r²SCAN+rVV10 on rev-vdW-DF2 geometries gives an ordered monolayer of the amine C12H27N (R-NH2 → RNH2*, R = dodecyl) on clean (001) surface of tetragonal, β-Mo$_{2}$N-structured W$_{2}$N (remark: not checked against measurements; the uncoated surface has a lower, rebuilt form; a small difference, which magnifies errors) a differential reaction energy per molecule from 3.64 to 5.46 molecules/nm² (negative = favorable) of -2.0 eV.